LiNbO3-type lead nickelate by r2SCAN+U → compression modulus 151 GPa
Ga2Hf2N (P63/mmc) by r2SCAN → magnetic moment 0.00 μB/atom
HgNb2O7Sr (Imma) by HSE06 → formation energy -2.48 eV per atom
Mo2O14Tc3Th (R-3m) by r2SCAN+U → maximum local magnetic moment 1.48 μ_B, saturation magnetization 0.00 T, energy by which FM order is favored over the best competing order -156 meV per magnetic atom